First-principles data

## B–O bond scission by F⁻(aq) in the BF₂–OSi(OH)₃ cluster model of borosilicate glass, explicit solvation by 3 further H2O, 1 mol dm⁻³ etchant, by an associative mechanism
PBE0-D3(BJ)/SMD//B3LYP-D4 results
remark: this method missed its lab check
ΔG(separated reactants → intermediate adduct) at 25 °C: -50.8 kJ mol⁻¹